DFT results

When triclinic Br8KLi2Os [P-1] is calculated with r²SCAN+rVV10, the net moment is 0.00 μB per atom. When orthorhombic Br7Pu2Rb2 [Cmmm] is calculated with r²SCAN+U, the net moment is 1.00 μB per atom. When Y2FePt3Ge4 [P-4m2] is calculated with r²SCAN, the net moment is 0.00 μB per atom. When cubic Br6Fr2Pu [Fm-3m] is calculated with r²SCAN+U, the net moment is 0.00 μB per atom. We ran r²SCAN on rhombohedral AlNi16Sr2 [R3m] and found that its net moment is 0.42 μB per atom. When triclinic C15H14Cl2CuN6O2 [P-1] is calculated with r²SCAN+rVV10, the net moment is 0.03 μB per atom. We ran r²SCAN on rhombohedral Ag4F8In [R-3m] and found that its net moment is 0.08 μB per atom. We ran r²SCAN on hexagonal Pd2Sc6Si [P-62m] and found that its net moment is 0.00 μB per atom. We ran r²SCAN on rhombohedral Cu3Hf3S8 [R-3m] and found that its net moment is 0.00 μB per atom. We ran r²SCAN+U on Ag2F7FeMg weberite and found that its net moment is 0.00 μB per atom. We ran r²SCAN on rhombohedral CuO24P6Sb3 [R3] and found that its net moment is 0.06 μB per atom. When cubic Cl6Cs2NiPb [Fm-3m] is calculated with r²SCAN+U+rVV10, the net moment is 0.00 μB per atom. When orthorhombic CaCuF6Rb [Imma] is calculated with r²SCAN, the net moment is 0.00 μB per atom. We ran r²SCAN on monoclinic Cr4GdO16Rb5 [P2/m] and found that its net moment is 0.27 μB per atom. When monoclinic Cu3F6Ni [C2/m] is calculated with r²SCAN+U, the net moment is 0.00 μB per atom. When monoclinic C6H12N2NiO6 [P21] is calculated with r²SCAN+U+rVV10, the net moment is 0.07 μB per atom.